First-principles data

Calculations on Tl3AsSe3 (space group R3m) with r2SCAN yield a magnetic moment of 0.00 Bohr magnetons per atom. With r2SCAN, we obtain for LiTiRuGa (space group F-43m) (remark: the magnetic order is undecided) a magnetic moment of 0.14 Bohr magnetons per atom. Calculations on Ba2 Ge1 Se2 Te2 (space group P21/m) with r2SCAN+rVV10 yield a magnetic moment of 0.00 Bohr magnetons per atom. With PBE, we obtain for F6 Fe1 Mn1 (space group P21/c) a magnetic moment of 0.12 Bohr magnetons per atom. With r2SCAN, we obtain for Ga1 Nb1 Zr1 (space group P4/nmm) a magnetic moment of 0.00 Bohr magnetons per atom. Calculations on Ca4 Co2 Ni1 O9 (space group P1) with r2SCAN yield a magnetic moment of 0.00 Bohr magnetons per atom. Calculations on Si1 W1 (space group I41/amd) with PBE yield a magnetic moment of 0.00 Bohr magnetons per atom. With r2SCAN+U, we obtain for ε-vanadium oxyphosphate (space group Cc) a magnetic moment of 0.00 Bohr magnetons per atom. Calculations on HgI2 (space group P42/mnm) with r2SCAN+D4 yield a magnetic moment of 0.00 Bohr magnetons per atom. Calculations on Ca1 Lu3 N3 O1 (space group P4/mmm) with r2SCAN yield a magnetic moment of 0.00 Bohr magnetons per atom. Calculations on Li1 O5 Rb1 Si2 (space group Pca21) with r2SCAN yield a magnetic moment of 0.00 Bohr magnetons per atom. Calculations on As1 K1 Mn3 Te2 (space group C2/m) with r2SCAN yield a magnetic moment of 0.00 Bohr magnetons per atom. Calculations on Cl9 Cs3 La2 (space group P-3m1) with r2SCAN+rVV10 yield a magnetic moment of 0.00 Bohr magnetons per atom. With r2SCAN+rVV10, we obtain for KPF6 (potassium hexafluorophosphate) (space group P-3m1) a magnetic moment of 0.00 Bohr magnetons per atom. With r2SCAN+rVV10, we obtain for Ni1 Rb2 Sb2 (space group Cmcm) a magnetic moment of 0.00 Bohr magnetons per atom. Calculations on Pt2 Rb1 Te3 (space group R-3m) with r2SCAN+rVV10 yield a magnetic moment of 0.00 Bohr magnetons per atom. Calculations on F5 Sc1 Sr1 (space group Immm) with r2SCAN+rVV10 yield a magnetic moment of 0.00 Bohr magnetons per atom. Calculations on Pt1 Se1 Sn1 (space group Pmn21) with PBE yield a magnetic moment of 0.00 Bohr magnetons per atom. With r2SCAN+rVV10, we obtain for AgHg2AlSe4 (space group I-42m) a magnetic moment of 0.00 Bohr magnetons per atom. With PBE, we obtain for Lu6 O7 S2 (space group Pm) a magnetic moment of 0.00 Bohr magnetons per atom. Calculations on Ca3 Li5 Mn1 N6 (space group R3) with r2SCAN yield a magnetic moment of 0.00 Bohr magnetons per atom. With r2SCAN, we obtain for Cu1 Fe1 Mn1 S3 (space group Cm) a magnetic moment of 0.00 Bohr magnetons per atom. Calculations on Hg3 Y1 (space group P63/mmc) with PBE yield a magnetic moment of 0.00 Bohr magnetons per atom. With r2SCAN+U, we obtain for F6 Ru1 V1 (space group P-1) (remark: the magnetic order is undecided) a magnetic moment of 0.12 Bohr magnetons per atom. Calculations on F1 Gd1 O3 Te1 (space group P21/m) with r2SCAN (remark: the magnetic order is undecided) yield a magnetic moment of 1.17 Bohr magnetons per atom. With r2SCAN, we obtain for Re2GaAlGe2 (space group P4/nmm) a magnetic moment of 0.00 Bohr magnetons per atom. With PBE, we obtain for ScTaIr2 (space group P42/mmc) a magnetic moment of 0.00 Bohr magnetons per atom. With r2SCAN, we obtain for LiTl2IrF6 (space group P-3m1) a magnetic moment of 0.00 Bohr magnetons per atom. Calculations on La1 Sb1 Te1 (space group Pnma) with r2SCAN yield a magnetic moment of 0.00 Bohr magnetons per atom. With r2SCAN, we obtain for Ru3B2 (space group P63/mmc) a magnetic moment of 0.05 Bohr magnetons per atom. With r2SCAN, we obtain for Ni2 Sn2 Ti1 Zr1 (space group R3m) a magnetic moment of 0.00 Bohr magnetons per atom. With r2SCAN, we obtain for Na2AgPO4 (space group I-4) a magnetic moment of 0.00 Bohr magnetons per atom.